Simulation summary

* t-HfO2:Ho (P42/nmc) with 6.25% Ho on the cation sublattice and 1.56% charge-compensating V_O on the O sublattice, fully relaxed Hf30Ho2O63 supercell, one special quasi-random structure: r2SCAN+rVV10 effective coordination number of Ho 7.7, mean bond length of Ho 2.315 Å, effective coordination number of Hf 6.7, mean bond length of Hf 2.142 Å, effective coordination number of O 3.4, mean bond length of O 2.151 Å